Calculated properties

We ran r2SCAN+rVV10 on amorphous Si87Al13 oxynitride with 22% N (remark: a learned potential made the glass) and found that its density is 2.518 g/cm³, its Young's modulus is 104.314 GPa, its mean coordination of the cations is 3.991, its mean bond length is 1.670 Å and its formation energy is -2.474 eV/atom.

We ran a learned potential on amorphous Ge12Sb7Te81 and found that its density is 5.627 g/cm³, its number density is 28.098 atoms/nm³ and its mean coordination is 2.657.

When amorphous Ge9Se83S8 is calculated with r2SCAN+rVV10 (remark: a learned potential made the glass), the density is 4.005 g/cm³, the Young's modulus is 11.246 GPa, the mean coordination is 2.180, the mean bond length is 2.345 Å and the formation energy is 0.009 eV/atom.

When amorphous Si84Mg10P6 oxide is calculated with r2SCAN+rVV10 (remark: a learned potential made the glass), the density is 2.32 g/cm³.

When a-Ti55Zr14Y12N19 (at.%) is calculated with r²SCAN (remark: a learned potential made the glass; some cells are partly ordered), the density is 4.98 g/cm³.

We ran r2SCAN+rVV10 on a-(Al2O3)0.648(Y2O3)0.257(SrO)0.095 (remark: a learned potential made the glass) and found that its density is 3.871 g/cm³, its Young's modulus is 125.832 GPa, its mean coordination of the cations is 5.138, its mean bond length is 2.028 Å and its formation energy is -3.413 eV/atom.

When a-Si0.92Ca0.08O1.213N0.472 is calculated with r2SCAN+rVV10 (remark: a learned potential made the glass), the density is 2.49 g/cm³.

When a-Ge18Se24.6S57.4 (at.%) is calculated with a learned potential, the density is 2.787 g/cm³, the number density is 32.967 atoms/nm³ and the mean coordination is 2.364.

We ran r2SCAN+rVV10 on a-(SnO2)0.452(SiO2)0.258(ZrO2)0.215(In2O3)0.075 (remark: a learned potential made the glass) and found that its density is 5.425 g/cm³, its Young's modulus is 102.671 GPa, its mean coordination of the cations is 5.495, its mean bond length is 2.016 Å and its formation energy is -2.399 eV/atom.

We ran r2SCAN+rVV10 on a-(ZrO2)0.57(BaO)0.33(TiO2)0.1 (remark: a learned potential made the glass) and found that its density is 5.137 g/cm³, its Young's modulus is 80.383 GPa, its mean coordination of the cations is 6.339, its mean bond length is 2.349 Å and its formation energy is -3.512 eV/atom.

We ran r2SCAN+rVV10 on a-(In2O3)0.325(Al2O3)0.248(SnO2)0.291(Ga2O3)0.137 (remark: a learned potential made the glass) and found that its density is 5.72 g/cm³.

When Fe70Co5B25 amorphous alloy (at.%) is calculated with r²SCAN (remark: a learned potential made the glass), the density is 7.30 g/cm³.

When a-(In2O3)0.55(ZnO)0.45 is calculated with r2SCAN+rVV10 (remark: a learned potential made the glass), the density is 6.62 g/cm³.

When a-Ge22Sb20Te33Se25 (at.%) is calculated with r2SCAN+rVV10 (remark: a learned potential made the glass), the density is 5.34 g/cm³.

We ran r2SCAN+rVV10 on a-Ge24As39Se37 (at.%) (remark: a learned potential made the glass) and found that its density is 4.61 g/cm³.

We ran r2SCAN+rVV10 on amorphous Sb10Te90 (remark: a learned potential made the glass) and found that its density is 5.78 g/cm³.

When amorphous Ge36As13Te51 is calculated with r2SCAN+rVV10 (remark: a learned potential made the glass), the density is 5.304 g/cm³, the Young's modulus is 23.629 GPa, the mean coordination is 2.886, the mean bond length is 2.649 Å and the formation energy is 0.069 eV/atom.

When a-(Al2O3)0.446(SiO2)0.323(La2O3)0.092(BaO)0.138 is calculated with r2SCAN+rVV10 (remark: a learned potential made the glass), the density is 3.689 g/cm³, the Young's modulus is 96.000 GPa, the mean coordination of the cations is 4.987, the mean bond length is 2.051 Å and the formation energy is -3.267 eV/atom.

We ran r2SCAN+rVV10 on amorphous La53Zr40Ta7 oxide (remark: a learned potential made the glass) and found that its density is 6.09 g/cm³.

When a-(SiO2)0.883(B2O3)0.117 is calculated with r2SCAN+rVV10 (remark: a learned potential made the glass), the density is 2.194 g/cm³, the Young's modulus is 52.673 GPa, the mean coordination of the cations is 3.773, the mean bond length is 1.578 Å and the formation energy is -2.877 eV/atom.

When a-(Al2O3)0.639(HfO2)0.361 is calculated with r2SCAN+rVV10 (remark: a learned potential made the glass), the density is 4.892 g/cm³, the Young's modulus is 150.990 GPa, the mean coordination of the cations is 4.965, the mean bond length is 1.891 Å and the formation energy is -3.345 eV/atom.

When a-Ge24Se60S16 (at.%) is calculated with r2SCAN+rVV10 (remark: a learned potential made the glass), the density is 3.800 g/cm³, the Young's modulus is 13.296 GPa, the mean coordination is 2.480, the mean bond length is 2.338 Å and the formation energy is -0.150 eV/atom.

When a-(Nb2O5)0.307(TiO2)0.614(SiO2)0.078 is calculated with r2SCAN+rVV10 (remark: a learned potential made the glass), the density is 4.09 g/cm³.

We ran r²SCAN on Fe48Co40P12 amorphous alloy (at.%) (remark: a learned potential made the glass) and found that its density is 7.78 g/cm³.